Simulation summary

When rhombohedral bismuth (R-3m, no. 166) (+0.8% biaxial strain in the (11-20) plane) is calculated with r2SCAN meta-GGA, the lattice strain perpendicular to the (11-20) planes is -0.540 %.

When Pb5S4Te (R-3m, no. 166) (-2% biaxial strain in the (11-20) plane) is calculated with HSE06 hybrid DFT, the lattice strain perpendicular to the (11-20) planes is 1.527 %.

We ran r2SCAN meta-GGA on BaCaAg2As2 (P-3m1, no. 164) (-1% biaxial strain in the (11-20) plane) and found that its lattice strain perpendicular to the (11-20) planes is 0.577 %.

We ran r2SCAN meta-GGA on RuB (P-6m2) (+3.6% biaxial strain in the (11-20) plane) and found that its lattice strain perpendicular to the (11-20) planes is -1.925 %.

When Ga2AlBP4 (R3m) (-0.75% biaxial strain in the (11-20) plane) is calculated with r2SCAN meta-GGA, the lattice strain perpendicular to the (11-20) planes is 0.453 %.

When Nb2V3Al (R-3m, no. 166) (-1.2% biaxial strain in the (11-20) plane) is calculated with r2SCAN meta-GGA, the lattice strain perpendicular to the (11-20) planes is 1.296 %.

We ran HSE06 hybrid DFT on ZnO (P63mc) (+0.5% biaxial strain in the (11-20) plane) and found that its lattice strain perpendicular to the (11-20) planes is -0.525 %.

We ran HSE06 hybrid DFT on Cd2Zn3SSe4 (R3m) (-3% biaxial strain in the (11-20) plane) and found that its lattice strain perpendicular to the (11-20) planes is 2.764 %.

We ran r2SCAN meta-GGA on Ga2Al4N5P (P3m1, no. 156) (+1.5% biaxial strain in the (11-20) plane) and found that its lattice strain perpendicular to the (11-20) planes is -0.876 %.

We ran r2SCAN meta-GGA on RaSr2Se3 (P-3m1, no. 164) (-1% biaxial strain in the (11-20) plane) and found that its lattice strain perpendicular to the (11-20) planes is 0.713 %.

We ran r2SCAN meta-GGA on InGa5P3Sb3 (P3m1, no. 156) (-1% biaxial strain in the (11-20) plane) and found that its lattice strain perpendicular to the (11-20) planes is 0.610 %.

We ran DFT (PBEsol) on GaAl6P4As3 (R3m, no. 160) (+2% biaxial strain in the (11-20) plane) and found that its lattice strain perpendicular to the (11-20) planes is -1.152 %.

When barium hexafluoroiridate(IV) (R-3m, no. 166) (+1.5% biaxial strain in the (11-20) plane) is calculated with r2SCAN meta-GGA (remark: doubtful: the cells may be in different spin or electronic states, so their differences needn't come from the stated change), the lattice strain perpendicular to the (11-20) planes is -1.581 %.

When cinnabar mercury telluride (+1% biaxial strain in the (11-20) plane) is calculated with HSE06 hybrid DFT, the lattice strain perpendicular to the (11-20) planes is -0.152 %.

When In2GaNSb2 (P3m1) (+1.5% biaxial strain in the (11-20) plane) is calculated with r2SCAN meta-GGA, the lattice strain perpendicular to the (11-20) planes is -1.395 %.

We ran r2SCAN meta-GGA on Y2CS (R3m, no. 160) (-2.25% biaxial strain in the (11-20) plane) and found that its lattice strain perpendicular to the (11-20) planes is 1.380 %.